DFT results

At the r2SCAN+rVV10 level, the band of the O-H stretch of weakly hydrogen-bonded OH bonded to Si (2 modes per cell) at the reacting site after the step Ta-O-H* + HfCl4 → Ta-O-HfCl3* + HCl (earlier: TaCl5 binds at O-H and loses Cl as HCl, then H2O replaces the grafted group's Cl with OH, releasing HCl (four times)) on α-cristobalite SiO2(101) with 4.9 single silanols per nm² (1.6 nm² cell) (remark: not checked against measurements; the product may have lower forms) shows an IR intensity per cell with the field normal to the surface of 91 km/mol.

According to TASK on r2SCAN geometries, AlP (space group F-43m) doped with 3.8×10²⁰ cm⁻³ Ge occupying 1.56% of the P sublattice (non-SOC calculation, ordered array of charge-neutral dopants, undoped r2SCAN cell parameters, dopant point group 3m) (remark: not checked against measurements; another form is close in energy, and other methods may prefer it; the valence band edge is ill-defined) has a doping-induced shift of the lowest level of the split valence band edge (majority spin) of -0.182 eV, a share of the majority-spin VBM spectral weight carried by the lowest split level of 11 %, a change in energy with doping of the next-to-lowest level split from the top of the valence band, for majority spin of -0.134 eV, a spectral weight of the second-lowest VBM-derived level (majority spin) of 35 %, a majority-spin shift on doping of the third-lowest sublevel of the split valence band edge of 0.149 eV and a majority-spin spectral weight of the third-lowest split valence-band-edge level of 22 %.

At the r2SCAN on r2SCAN+rVV10 geometries level, a surface Ta atom (bonded to H and 3 N, and to C of the adsorbate; level with the adsorbate-free surface's top heavy atom; one of 2 alike) beside reacted EtSH (split into C2H5 (on Ta), S (on Ta) and H (on Ta)) on bare θ-TaN(0001), ending in Ta (coverage = 1.12/nm2) (remark: the surface is metastable, as it has a lower form; other products may be lower) shows a Bader effective charge of tantalum in the ground state of 1.01 e, a Bader charge on core-ionised Ta, counting the hole's positive charge of 0.33 e and a spread of initial-state Ta 4f7/2 binding-energy shifts over like sites (maximum minus minimum) of 0.30 eV.

According to DFT (r2SCAN), the Ti_Al + C_i defect complex in cubic RuAl (No. 221) (CsCl-type structure, 108-site supercell, separation 4.52 Å, 1 shared host neighbour, C with 2 Al and 4 Ru neighbours) (remark: not checked against measurements) has a binding energy of the complex (positive if association is favoured) of -0.030 eV.

At the rev-vdW-DF2 level, the reaction Rh(hfac)(CO)2(g) + NH3(g) → Rh(s) + 2 CF3CHO(g) + HCN(g) + 2 CO(g) + 1/2 H2(g) (hfac: hexafluoroacetylacetonate) (remark: this method missed its lab check, putting depositions too far uphill) shows a reaction energy without zero-point or thermal corrections of 4.22 eV, a ΔrG at 200 °C, pi = 1 bar for every gas of 1.06 eV, a ΔrG at 300 °C, pi = 1 bar for every gas of 0.49 eV and a ΔrG at 400 °C, pi = 1 bar for every gas of -0.08 eV.

According to r2SCAN+rVV10, Mn ad-cluster of 6 atoms on a freestanding MoS2 sheet one layer thick, lacking one in 16 of its top S atoms (lowest-energy structure found, unreacted with the surface) (remark: this method missed its lab check) has a cluster binding energy per atom with respect to atoms in vacuum (> 0 if bound) of 2.38 eV.

According to HSE06-D3(BJ)//r2SCAN+rVV10 with a ωB97M-V cluster correction, the etch step (*N)GeF3 + HF(g) → *NH + GeF4(g) (HF breaking the last Ge-N back bond; once the site has reacted with 2 HF; Ge in place of the reacting Si atom; the site also has a dative bond to *NH; the site also has a dative bond to *NH2) on β-Si3N4(0001) with a mixed termination of 6.0 NH2 nm⁻² and 6.0 NH nm⁻² (1.50 nm² slab model) (remark: not checked against measurements; other bonds change too; the by-product is still bonded; the reference surface relaxed to a lower form) has a reaction energy from separated reactants to adsorbed products of -0.86 eV and a desorption energy of the gas-phase product of 1.47 eV.

According to ωB97M-V/SMD//B3LYP-D4, the aqueous-phase hydrolysis of the W-O linkage by H3O⁺ in the WO2(OH)-OWO2OH cluster representing WO3 (no further explicit solvent waters, etchant at 1 M, hydrolysis pathway) (remark: this method missed its lab check; rough, as its top isn't a saddle; the metal has fewer neighbors than in many solids, so may react far more easily than its film; the metal may hold too few waters; with so few waters the barrier may be far off; ωB97M-V's barriers on metals are below measured ones; forms with a further bridge, which can be much lower, were left out) has a gas-phase electronic energy term in the Gibbs free energy barrier ΔG‡ at 25 °C of 62.3 kJ mol⁻¹, a continuum solvation component of the Gibbs free energy barrier at 25 °C of -29.0 kJ mol⁻¹, a zero-point component ΔE_ZPE of the Gibbs activation energy at 25 °C of -2.2 kJ mol⁻¹, a thermal enthalpy correction to ΔG‡ (excluding ZPE) at 25 °C of -1.5 kJ mol⁻¹ and an activation entropy term −TΔS‡ at 25 °C of 3.1 kJ mol⁻¹.

At the PBEsol on HSE06 geometries level, the Zr_Y-F_O associate in cubic Y2O3 (charge -1, spin 1/2, on the Y site with 6 O at a mean 2.28 Å, about C1 symmetry, nucleus: Y with 5 O at 2.22 to 2.35 Å and 1 F at 2.31 Å, with the most spin) (remark: hardly checked against measurements for such a metal; the orbital term is left out, and may be large; the isotropic part lacks core polarization) shows a ⁸⁹Y isotropic hyperfine coupling constant of -54.7 MHz and a ⁸⁹Y uniaxial hyperfine constant (A∥ − a_iso)/2 of -2.77 MHz.

At the HISS level, the Ga_Si-B_Si associate in diamond cubic Si (No. 227) (net magnetization 1 μB (q = -1), 0 μB (q = -2)) (remark: the pair isn't bound at some charges; such values missed their lab check) shows a relaxation energy in charge state -1, from the equilibrium geometry of charge state -2 of 0.22 eV, a Huang–Rhys factor in charge state -1, starting from the geometry of charge state -2 of 9.9, an effective mode energy in charge state -1, one-dimensional -1/-2 configuration coordinate of 22 meV, a relaxation energy in charge state -2, from the equilibrium geometry of charge state -1 of 0.35 eV, a Huang–Rhys factor in charge state -2, starting from the geometry of charge state -1 of 10 and an effective mode energy in charge state -2, one-dimensional -1/-2 configuration coordinate of 34 meV.

At the r2SCAN+rVV10 level, monoclinic Hf0.5Zr0.5O2 (P21/c) alloyed with Sn at 6.25% of the metal sites (-2% biaxial strain relative to the polar phase's (111) plane, lowest-energy orientation for this phase, one Hf15Zr15Sn2O64 SQS cell) (remark: the monoclinic phase is strongly distorted) shows an average Born effective charge of Sn of 4.45 e, an average Born effective charge of Hf of 5.19 e, an average Born effective charge of Zr of 5.28 e and an average Born effective charge of O of -2.59 e.

At the B3LYP-D4/C-PCM level, the second intermediate in the aqueous cleavage of the Si-O bond of SiF3-OTi(OH)3 (a cluster model of a silicate of Ti) by H3PO4 (3 further explicit waters, etchant at 1 mol/L, associative path; at this point: adduct) shows a Si–O(leaving group) distance of 1.678 angstrom.